First-principles data

[PBEsol on HSE06 geometries] anatase TiO2, Mn dopant on a Ti site, charge -2, spin 5/2, about D2d symmetry, nucleus: Mn with 6 O at 2.05 to 2.19 Å, part of the defect and with the most spin (remark: transition-metal guests' couplings missed their lab check; the orbital term is left out, and may be large): isotropic part of the manganese-55 hyperfine interaction = -127 MHz, A_aniso(⁵⁵Mn) (A∥ = A_iso + 2A_aniso) = 2.10 MHz